Simulation summary

orthorhombic HfO$_2$ (hafnia) [Pca2$_1$], point defect Si$_{\mathrm{Hf}}$, q = -1, S = 1/2, approximately C1 symmetry
functional: DD-PBE0 on HSE06 geometries
remark: the electron may be partly the host's own
net spin on all the Hf atoms: 0.05 electrons
net spin on all the O atoms: 0.35 electrons
net spin on all the Si atoms: 0.60 electrons